Computed values

Formula	Space group	Case	Theory	Remark	Result	experiment
MgTa$_{3}$N$_{4}$ (10$\bar{1}$2) surface	P6$_{3}$/mmc, No. 194	-	DFT (r2SCAN)	-	surface energy γ 2.4 J m⁻²	-
Ni$_{2}$FeF$_{6}$	P4$_{2}$/mnm, No. 136	-	r2SCAN+U	-	mass density 4.61 g/cc; ΔE vs. competing phases 4 meV/atom	-
YCBr	C2/m, No. 12	-	linear response in r2SCAN	-	λ 0.72	-
ZrTaB$_{4}$	Immm, No. 71	-	DFT (r2SCAN)	-	volume 10 Å^3/atom	-
Cd$_{2}$AsI	P$\bar{4}$m2, No. 115	-	r2SCAN+rVV10	-	volume 33 Å^3/atom	-
HgGaAlSiAs4	I-4	-	DFT (r2SCAN)	-	ΔE vs. competing phases 56 meV/atom	-
CuBe$_{2}$BSe$_{4}$	I$\bar{4}$2m, No. 121	temperature: 300	Boltzmann equation in the hybrid HSE06	-	κ$_{l}$,avg (HSE06, T = 300 K) 18.4 W m⁻¹ K⁻¹; lattice thermal conductivity along the least conductive direction at 300 K (BTE, HSE06) 18.22 W m⁻¹ K⁻¹; max-to-min anisotropy ratio of the phonon thermal conductivity at 300 K from HSE06 BTE calculations 1.03; mean frequency-normalised phonon linewidth at 300 K from HSE06 Boltzmann transport 0.62 %; relative coherence contribution to the lattice thermal conductivity at 300 K (BTE, HSE06) 0.61 %	-
NbSi	Cmcm, No. 63	-	DFT (r2SCAN)	-	mass density 6.55 g/cc; cohesive energy (E$_{coh}$) 6.16 eV/atom; density of states at the Fermi level 0.512 per eV per atom	-
Cu$_{3}$TeSe$_{2}$	Imm2, No. 44	-	DFT (r2SCAN)	-	mass density 6.10 g/cc; ΔE vs. competing phases 22 meV/atom; cohesive energy (E$_{coh}$) 3.31 eV/atom; density of states at the Fermi level 0.79 per eV per atom	-
Mg$_{14}$Ti$_{7}$O$_{12}$N$_{9}$	P$\bar{3}$m1, No. 164	-	DFT (r2SCAN)	-	net magnetic moment μ 0.0 μ_B/atom	-
ZnB₄Se₃	No. 215	-	DD-r2SCANH with spin-orbit coupling	-	E$_{g}$^dir − E$_{g}$ (DD-r2SCANH) 0.10 eV	-
Rb$_{6}$BaSnNb$_{6}$O$_{21}$	R3, No. 146	-	DFT (r2SCAN)	-	maximum longitudinal piezoelectric constant e$_{33}$ 6.86 C/m²; maximum longitudinal piezoelectric strain coefficient 186.6 pC/N; maximum longitudinal piezoelectric voltage coefficient 112.8 mV m/N; maximum shear piezoelectric coefficient 371.1 pC/N; hydrostatic piezoelectric charge coefficient 24.1 pC/N; maximum thickness-mode coupling k_t² for longitudinal bulk acoustic waves 52.4 %	-
AlHSe	P42/mmc	temperature: 300, grain: 20, mass of: Al, mass: 9.0	Boltzmann equation in the hybrid HSE06, with Al's mass set to 9	-	average lattice thermal conductivity at 300 K from the Boltzmann transport equation (HSE06, mass of one element changed) 25.87 W m⁻¹ K⁻¹; κ$_{L}$ along the highest-κ$_{L}$ direction with one element's mass modified (BTE, HSE06, 300 K) 30.07 W m⁻¹ K⁻¹; smallest eigenvalue of κ$_{lat}$ (HSE06, phonon BTE, T = 300 K, one element's mass altered) 17.48 W m⁻¹ K⁻¹; ratio of maximum to minimum directional lattice thermal conductivity at 300 K from the Boltzmann transport equation with HSE06 and a modified atomic mass for one element 1.72; average isotopically pure lattice thermal conductivity at 300 K (BTE, HSE06, atomic mass of one element changed) 30.10 W m⁻¹ K⁻¹; mean frequency-normalised phonon broadening at 300 K from HSE06 Boltzmann transport with one element's atomic mass artificially changed 1.18 %	-
NaBa$_{2}$SrTi$_{2}$Ta$_{2}$O$_{12}$	P$\bar{4}$m2, No. 115	-	DFT (r2SCAN)	-	formation energy per atom -3.2 eV/atom	-
Li$_{4}$IrN$_{2}$	P6$_{3}$/mmc, No. 194	-	linear response in r2SCAN	-	λ 0.18	-
Hg2ZrTe2	R3m	-	r2SCAN+rVV10	-	median-to-maximum ratio of the plasma frequencies along the three principal axes 1; integrated solar absorptance A$_{sol}$ of an optically flat surface 54 %; daylight transmittance at a film thickness of 10 nm 35 %; LSPR quality factor −ε′/ε″ (λ = 633 nm) 0.00; R at 633 nm 44 %; polarization contrast in reflectance at 633 nm 9 points	-
Mg$_{3}$AsP	R$\bar{3}$, No. 148	-	HSE06+D3	-	net magnetic moment μ 0.0 μ_B/atom	-
HgSn$_{2}$Se$_{3}$	R3m, No. 160	-	HSEsol	-	calculated lowest direct bandgap 0.52 eV; mass density 6.79 g/cc; ΔE vs. competing phases 55 meV/atom	-
Pt3InGa2	P6/mmm	-	DFT (PBEsol)	-	formation energy per atom -0.6 eV/atom	-
SrMgZnN$_{2}$	C2/m, No. 12	-	hybrid DFT (HSE06)	-	calculated lowest direct bandgap 1.83 eV	-
InS	R3m, No. 160	-	HSE06+D3	-	formation energy per atom -0.6 eV/atom	InS (Pnnm): formation enthalpy = -138.1 kJ/mol (298.15 K)
InBP$_{2}$ (110) surface	I$\bar{4}$2d, No. 122	-	r2SCAN+rVV10	-	surface energy γ 1.1 J m⁻²	-
Zr$_{2}$Ta$_{3}$C$_{4}$O	R$\bar{3}$m, No. 166	-	DFT (r2SCAN)	-	volume 12 Å^3/atom	-
WMoB$_{4}$	Pmmn, No. 59	spin-orbit: if heavy	the Boltzmann equation for a metal (on r2SCAN's electron-phonon coupling, with PBEsol's spin-orbit correction)	-	resistivity due to phonon scattering at 300 K, calculated with the r2SCAN functional and any correction for spin-orbit interaction 14.72 uOhm cm; r2SCAN electron-phonon resistivity at 300 K in the lowest-resistivity direction, including any SOC correction 8.21 uOhm cm; resistivity anisotropy ρ$_{max}$/ρ$_{min}$ (r2SCAN, with any spin-orbit correction) 3.11; r2SCAN electron mean free path at 300 K, including any spin-orbit correction 24.1 nm; electron Drude lifetime τ$_{D}$ at T = 300 K from r2SCAN, with spin–orbit correction if any 41.9 fs; 300 K resistivity of 8-nm-wide square nanowires from r2SCAN, corrected for spin-orbit interaction where applicable 22.4 uOhm cm	-
Ca$_{3}$Cr$_{2}$Si$_{3}$O$_{12}$	Ia$\bar{3}$d, No. 230	-	DFT (r2SCAN)	-	maximum local moment m$_{max}$ 2.44 μ_B; magnetization 0.00 T; energy by which FM order is favored over the best competing order -2 meV per magnetic atom	-
ScMg$_{6}$Ti$_{2}$C	P$\bar{3}$m1, No. 164	-	DFT (r2SCAN)	the magnetic order is undecided	maximum local moment m$_{max}$ 0.29 μ_B; magnetization 0.00 T; absolute DOS spin polarization at E$_{F}$ 0.00 %; energy by which FM order is favored over the best competing order -7 meV per magnetic atom	-
GaSn$_{2}$Ge$_{2}$	I$\bar{4}$, No. 82	-	G0W0@r2SCAN	-	excited-electron lifetime at 2 eV from one-shot GW 12.6 fs; λ$_{IMFP}$ of electrons at an energy of 2 eV (G0W0) 14.9 nm; λ$_{IMFP}$ of electrons at an energy of 5 eV (G0W0) 2.7 nm; inelastic lifetime τ of 2 eV holes in the G0W0 approximation 7.6 fs; hole IMFP at 2 eV (G0W0) 7.3 nm	-
TiNbCu	P4/nmm, No. 129	-	DFT (r2SCAN)	-	mass density 7.32 g/cc; ΔE vs. competing phases 20 meV/atom; cohesive energy (E$_{coh}$) 5.06 eV/atom; density of states at the Fermi level 0.88 per eV per atom	-
AlV$_{3}$O$_{9}$	C2/c, No. 15	-	r2SCAN+U	-	volume 15 Å^3/atom	-
TlCuO	I$\bar{4}$m2, No. 119	temperature: 600, bands: hse06, carriers: electrons, doping: 19	strained cells' levels (r2SCAN, without spin-orbit coupling)	-	electron deformation potential 0.8 eV	-
KTlBaZn$_{2}$Si$_{2}$Te$_{8}$ (010) surface	P222, No. 16	-	DFT (r2SCAN)	-	surface energy γ 0.2 J m⁻²	-
CaIn$_{2}$Se$_{3}$	P$\bar{3}$m1, No. 164	-	r2SCAN+rVV10	-	polarization contrast in reflectance at 555 nm 1 points	-